formula & space group & system & method & remark & result \\
\hline
(10$\bar{1}$0)-oriented intermetallic SrAl surface & P6$_3$/mmc & 11.6 Å thick film & DFT (r2SCAN) & - & work function 2.73 eV \\
hexagonal ZnIn$_2$S$_4$ & P6$_3$mc & ultrathin sheet, 2 monolayers & rev-vdW-DF2 & doubtful & work function 7.01 eV \\
intermetallic Ag$_2$Cu & P4/mmm & neutral N$_\text{i}$ defect, 24-atom supercell & hybrid DFT (HSE06) & - & density of states within about 0.4 eV of the Fermi level 0.247 states/eV per atom \\
intermetallic Hf$_4$PtGa$_3$ & Pmm2 & neutral Vac$_\text{Ga}$ defect (site 3 of 3), pure-element reservoirs, 32-atom supercell & r2SCAN+SOC & doubtful: it includes the strain energy of another functional's geometry & formation energy 2.95 eV \\
CsGdTe4 & P4/nbm & - & HISS & - & theoretical widest gap near the Fermi level 0.764 eV; theoretical gap between filled and empty levels 0.764 eV; largest spin moment on one atom 7.096 μB \\
MgCd3SeTe3 & Amm2 & Sb substituting for Se, 1 in 4 & hybrid DFT (HSE06) & - & theoretical widest gap near the Fermi level 1.333 eV; theoretical gap between filled and empty levels 0.000 eV \\
HgZn$_5$S$_6$ (mercury zinc sulfide) & P3m1 & neutral S$_\text{i}$ defect, pure-element reservoirs, 48-atom supercell & vdW-DF-C09 & doubtful: it includes the strain energy of another functional's geometry & formation energy 1.37 eV \\
As4 Cd2 Ge1 & Pnma & Au$_\text{Cd}$ defect, site fraction 1/8 & DFT (r2SCAN) & - & lattice constant a 7.259 Å; lattice constant b 7.426 Å; lattice constant c 12.69 Å; mean distance from the doped site to its 4 nearest neighbours 2.628 Å; change in volume per atom -1.482 % \\
MAX-phase Nb$_2$GaC & - & Al$_\text{Ga}$ defect, site fraction 1/8 & vdW-DF-cx & - & density of states within about 0.4 eV of the Fermi level 0.404 states/eV per atom \\
MnHfF6 & Fm-3m & Nb substituting for Hf, 1 in 4 & r2SCAN-L & doubtful: it includes the strain energy of another functional's geometry & substitution energy 4.49 eV \\
Sr$_2$CoVO$_6$ (strontium cobalt vanadium oxide) & Fm$\bar{3}$m & - & SG4 & - & bulk modulus 191 GPa \\
EuCl2 & Pnma & - & DFT (r2SCAN) & - & largest spin moment on one atom 6.931 μB \\